The chromium vacancy (V_Cr) in AgBiCr2O8 (space group I-4) (2d site at (0, 0.5, 0.75)) was studied in HSE06 (remark: By its imaginary polar vibration the perfect crystal would distort at 0 K, and these numbers are for the undistorted form), where its double donor level (2+/1+) above Ev equals 0.49 eV, its double donor level (2+/1+) below Ec equals 2.05 eV, its double acceptor level (1−/2−) above Ev equals 1.49 eV, its double acceptor level (1−/2−) below Ec equals 1.05 eV, its transition level (2−/6−) above Ev equals 1.54 eV and its transition level (2−/6−) below Ec equals 1.00 eV.

Within r²SCAN, the (010) surface of RbSbBrF3 (space group P-1) (F-terminated, with Rb beneath) is found to have a directionally averaged tensile surface stress of 0.1 N/m.

Within r2SCAN+rVV10, the (001) surface of La2RhBi4 (space group P-4m2) (terminated by 2 Bi, with La beneath and, on the other side, La-terminated, with Bi beneath) is found to have a mean surface energy γ of 0.82 J/m² and a tensile surface stress averaged over both faces and all in-plane directions of 0.0 N/m.

Within r²SCAN, LaRhC2 (space group P41) is found to have a formation energy per atom of -0.45 eV/atom.

YPSe2S2 (space group P-1) was studied in r2SCAN+rVV10, where its out-of-plane distance between a layer's outermost nuclei equals 5.61 Å, its centre-to-centre layer separation in the crystal equals 7.02 Å and its d_min (interlayer, atom to atom) equals 3.62 Å.

Mg on Al's site in InAlSb2 (space group R3m) was studied in HSE06, where its acceptor level (0/1−) above Ev equals 0.03 eV and its acceptor level (0/1−) below Ec equals 1.13 eV.

The (10-10) surface of Zr3Ti3SiAs2 (space group P-62m) (Zr-terminated, with As beneath) was studied in r²SCAN, where its E_surf equals 1.96 J/m².

Oxygen substituting for nitrogen (O_N) in ordered Ga0.25Al0.75N (space group P-43m) was studied in r2SCAN with HSE06 band edges (remark: further charges may be stable), where its unpaired electron number in the q = +1 state equals 0.00 and its unpaired electron number in the q = 0 state equals 1.

A random alloy of Ni0.233Fe0.767Al (space group Pm-3m) was studied in r²SCAN (remark: The cell didn't keep the structure that is given, since it was strained by 5%, so its values are those of a distorted form), where its V/N equals 12.3 Å³ per atom.

The (110) surface of Y2AgSe (space group Cmcm) (Ag-terminated, with Y beneath) was studied in r²SCAN, where its directionally averaged tensile surface stress equals 1.0 N/m.

Within r²SCAN, Sr3B2S6 (space group C2/c) is found to have a minimum B–S interatomic distance of 1.81 Å and a minimum Sr–S interatomic distance of 3.03 Å.

Within r2SCAN with HSE06 band edges, the oxygen vacancy (V_O) in Na5Pr4Si4O16F (space group I-4) (Wyckoff site 8g, x = 0.2, y = 0.77, z = 0.05) (remark: further charges may be stable; 4f levels left out) is found to have a transition level (2+/0) above Ev of 3.70 eV and a transition level (2+/0) below Ec of 2.54 eV.